crystal & space group & method & remark & ΔE_mix vs. Fd-3m Hf3N4 and Fd-3m Zr3N4 [meV/atom] \\
\hline
HfZr2N4 & Imma & GGA-PBE & doubtful: it includes the strain energy of another functional's geometry & -6.515 \\